formula	space group	system	theory	result
Ge<sub>9</sub>Si	R3m	-3.6% equibiaxial strain in (0001)	GFN1-xTB (tight binding)	V/N 23.1 A^3/atom
FeMo	Cmme	+2% axial strain in the [100] direction	LDA	net magnetization 1.03 Bohr magnetons per atom